First-principles data

model structure 2 for the SiO2-on-Si(001) system, Si atom (bonded to 2 O at 1.61 to 1.63 Å and 2 Si at 2.40 to 2.45 Å; 1.7 Å from the defect's centre; 1.3 Å into the Si from the interface) at a regular Si-Si bond with added S (charge 0; 1.6 Å into the Si from the interface) in a stack | HSE06 ΔSCF (remark: atoms' shifts narrowly missed their lab check; one small model of the interface; the passivant doesn't stay bonded at the defect; the named bond stays whole, and another breaks; the frozen core made Si's shifts 12% too large in test molecules) | core-level Si 2p binding-energy shift (relative to the mean line inside the Si without the defect): 1.70 eV